Computed values

* Mn8Ti2ZrHf (R3m), u: 5.6, double counting: fixed, bands: r2scan, kelvin: 600: r2SCAN+DMFT at 600 K with U = 5.6 eV and a fixed double counting proportion of states on the magnetic ions at the poorer edge of the DMFT band gap, defined as 0 if the gap is absent or set by a broad band 0.00 %